We ran RPA@r2SCAN on GaInSSe (P3m1) and found that its energy of formation is -0.7 eV/atom. When Cr2TiSe4 (C2/m) is calculated with r2SCAN, the mean distance from Se to its 4 nearest neighbours is 2.588 Å. We ran LDA on a 2D sheet of Ga2Mg2S5 (two layers, parallel, S over a deeper S) and found that its ionization energy is 5.6 eV. We ran vdW-DF3-opt2 on a 2D sheet of tantalum diselenide (two layers, parallel, Se over Se) and found that its computed band gap is 0.0 eV. When AlCoNiSi2 (P2/m) (1 + 1 superlattice) is calculated with r2SCAN, the density is 5.442 g/cm³, the mean distance to the nearest neighbour is 2.269 Å, the lattice constant a is 4.565 Å, the lattice constant b is 3.935 Å, the lattice constant c is 6.821 Å and the β of the conventional cell is 90.12 °. When O4SnTi (P2/c) (1 + 1 superlattice) is calculated with r2SCAN, the median energy of the optical transitions is 6.998 eV. When CoRhZr4 (P4/mmm) (1 + 1 superlattice) is calculated with PBEsol, the density of states within about 0.4 eV of the Fermi level is 0.965 states/eV per atom, the spin polarisation near the Fermi level is -4.65 % and the largest spin moment on one atom is 0.462 μB. When AsIn4P2Sb (I-4) is calculated with rSCAN, the volume is 28 Å³/atom. When HfTiBr3Cl3 (P-31m) (2 + 2 superlattice) is calculated with r2SCAN+D3(BJ), the computed band gap is 0.0 eV. When S4VW (Cmm2) is calculated with PBEsol+DMFT, the largest lasting moment of a d shell in the paramagnet is 0.279 μB, the largest instantaneous moment of a d shell is 1.798 μB and the mass enhancement of the quasiparticles is 1.204. We ran HSE06+D3 on a 2D sheet of gallium selenide and found that its ionization energy is 6.3 eV. We ran BLYP on BaBi4SrZn4 (P4/mmm) (1 + 1 superlattice) (remark: doubtful: the k-mesh, or the interpolation on it, may be too coarse) and found that its density of states within about 0.4 eV of the Fermi level is 0.295 states/eV per atom.